Calculations on the reaction Ru(CO)3(dmbd·H)* + H2 → RuH(CO)3* + dmbd·H2 on methylated amorphous SiO2 (a model of SiOCH), with 2.8 Si-CH3 and 1.4 OH per nm², carrying the product of O-H* + Ru(dmbd)(CO)3 → O-Ru(CO)3(dmbd·H)* (in-plane cell area 1.45 nm²) with r2SCAN+rVV10 (remark: not checked against measurements; a higher saddle may lie on the way; one patch of a glass that a learned potential made; the slab may have a lower form) yield an activation barrier (from the adsorbed state) of 1.05 eV and a transition-state energy (relative to the separated reactants) of 0.98 eV.
Calculations on the reaction O-H* + ZrCl4 → O-ZrCl3* + HCl (first ligand exchange) on OH/H-terminated Si(100)-(2×1) (one of each per dimer, all OH on the same side of the dimer row) (A_cell = 1.18 nm²) with r2SCAN+rVV10 (remark: this method missed its lab check on barriers) yield an activation barrier (from the adsorbed state) of 0.68 eV, a transition-state energy (relative to the separated reactants) of -0.59 eV, a reverse barrier (from the adsorbed products) of 0.12 eV and an overall barrier (largest rise from any state to a later one, desorption included) of 0.77 eV.
With rev-vdW-DF2//r2SCAN+rVV10, we obtain for the reaction C2H4(g) → C2H4* (addition to dangling bonds; one C atom bonds to each site) at the two atoms of one dimer (bare Ge and bare Ge) on otherwise H-covered Si(001) with a (2×1) reconstruction (in-plane supercell area 2.36 nm²) (remark: r2SCAN+rVV10 missed its lab check on barriers) an activation barrier (from the adsorbed state) of 0.31 eV, a transition-state energy (relative to the separated reactants) of -0.30 eV and a reverse barrier of 0.97 eV.